At the HSE06@PBE level, a (110) slab of HfSiO4 [F-43m] (slab thickness = 5.8 Å) shows a VBM depth below vacuum of 6.7 eV.

According to DFT-PBEsol, the (100) surface of ZrOSe [P4/nmm] (5.5 Å film) has a VBM depth below vacuum of 4.8 eV.